Simulation summary

compound & space group & theory & remark & energy of mixing from LiCuGa2Se4 and LiCuGa2S4 in the I-4 structure [meV/atom] \\
\hline
Cu1 Ga2 Li1 S2 Se2 & C2, No. 5 & rMS-RPBEl & doubtful: it includes the strain energy of another functional's geometry & 6.683 \\